Calculations on Ce2Ta4C5 in C2/m with r2SCAN yield a net magnetization of 0.00 μB/atom. With HSE06, we obtain for LiCuZnAl2S5 in C2221 a net magnetization of 0.00 μB/atom. Calculations on ScTiTa2C3N in P4/nmm with r2SCAN yield a net magnetization of 0.00 μB/atom. With HSE06+D3, we obtain for CuAu3Sb4P8F48 in P1 a net magnetization of 0.00 μB/atom. With r2SCAN, we obtain for samarium fluoride (SmF3) in Pnma (remark: 4f moments left out) a net magnetization of 0.00 μB/atom. With r2SCAN+rVV10, we obtain for Na3VSe4 in Pna21 a net magnetization of 0.00 μB/atom. With r2SCANh, we obtain for CuTi15O32 in C2/m (remark: the magnetic order is undecided) a net magnetization of 0.05 μB/atom. With r2SCAN, we obtain for Pt2Ti9N8 in R-3m a net magnetization of 0.00 μB/atom. With r2SCAN, we obtain for SrLa7GaAl7O24 in R3 a net magnetization of 0.00 μB/atom. With r2SCAN, we obtain for NaCuAl2S4 in Pc a net magnetization of 0.00 μB/atom. With HSEsol, we obtain for Ag2MoO4 in Fd-3m a net magnetization of 0.00 μB/atom. Calculations on K4SiSeS3 in P-43n with r2SCAN+rVV10 yield a net magnetization of 0.00 μB/atom. Calculations on Cs2La2Ta3NbO14 in Cm with r2SCAN yield a net magnetization of 0.00 μB/atom. With r2SCANh, we obtain for CsCa8Ga9Ta2WSi6O42 in C2 a net magnetization of 0.00 μB/atom. With PBEsol, we obtain for Ir4BeB3 in I4/mcm a net magnetization of 0.00 μB/atom. With PBEsol, we obtain for NaScZr2N4 in R-3m a net magnetization of 0.00 μB/atom. Calculations on bismuth dioxide (BiO2) in Pbcn with r2SCAN yield a net magnetization of 0.00 μB/atom. Calculations on TiNi15Cu14H16 in P4 with r2SCAN yield a net magnetization of 0.00 μB/atom. With r2SCAN+rVV10, we obtain for tin(IV) selenite (Sn(SeO3)2) in Pa-3 a net magnetization of 0.00 μB/atom. With r2SCAN, we obtain for Ca6Mg23 in Fm-3m a net magnetization of 0.00 μB/atom. With r2SCAN, we obtain for Sc5Hf2Ta3Os10 in I4/mmm a net magnetization of 0.00 μB/atom. Calculations on CTGS (CTGS) with r2SCANh yield a net magnetization of 0.00 μB/atom. With r2SCAN, we obtain for Co2Cr3O12 in P2_1/c a net magnetization of 0.00 μB/atom. With r2SCAN+U, we obtain for Mo2O3 in Pbcn a net magnetization of 0.00 μB/atom. Calculations on Zn4Re2Te3O20 in P-3 with r2SCAN+rVV10 yield a net magnetization of 0.00 μB/atom. With r2SCAN, we obtain for iridium disulfide (IrS2) in Pnma a net magnetization of 0.00 μB/atom. With r2SCAN+rVV10, we obtain for Nb5S6F6 in C2/c (remark: the magnetic order is undecided) a net magnetization of 0.06 μB/atom. With vdW-DF-cx, we obtain for BiSbS4 in Cmc2_1 a net magnetization of 0.00 μB/atom. With r2SCAN+rVV10, we obtain for KSc3O5 in C2/m a net magnetization of 0.00 μB/atom. With r2SCAN, we obtain for Li3Mg22ZrGe13 in R3 a net magnetization of 0.00 μB/atom. Calculations on K3Cu3Mo2S7 in P2_1 with r2SCAN yield a net magnetization of 0.00 μB/atom. With r2SCAN+rVV10, we obtain for Ba2As in R3m (remark: the magnetic order is undecided) a net magnetization of 0.28 μB/atom.